Computed values

r2SCAN run on Ti16Cu2Ag9 (space group Fmm2), middle pair finished: closest separation of the Cu atom pair = 3.987 Å
PBEsol run on Nb5CuO6 (space group Cm), close pair finished: closest separation of the Cu atom pair = 2.644 Å